Calculated properties

HSE06+D3 predicts that SiP₂O₆F₂ (P3̄, #147) ((0001) biaxial strain, ε = -0.75%) has a lattice constant a of 4.714 Å, a lattice constant c of 6.616 Å, a density of 2.922 g/cm³, a mean distance to the nearest neighbour of 1.530 Å, a shortest distance from Si to its first shell of neighbours of 1.757 Å and a longest distance from Si to its first shell of neighbours of 1.757 Å.